Simulation summary

Ag2CdGeS4 [Pna2_1, No. 33], Ga_Cd, 1 in 4 by HSE -> substitutional energy 1.20 eV
GaAlNSb [Cc, No. 9] by r²SCAN -> average volume per atom 17.9 Å^3/atom